Computed values

| Formula | Symmetry | System | Method | Remark | Ballistic conductance per unit width [G₀/nm] | Ballistic electrical conductance divided by cross-section area [×10¹⁵ S/m²] | Ballistic conductance per unit area relative to bulk | σ/σ_bulk (same constant τ) | Ballistic conductance relative to the clean film along the same crystal direction |
|---|---|---|---|---|---|---|---|---|---|
| Ir | Fm-3m | free-standing 1.11 nm thick (111) film, 5 atomic layers, with 7.8 F atoms/nm² adsorbed in an ordered layer on the top face, 300 K, current along [10-1] | PBEsol on rescaled r2SCAN geometries | not checked against measurements | 21.5 | 1.51 | 0.737 | 0.495 | 0.815 |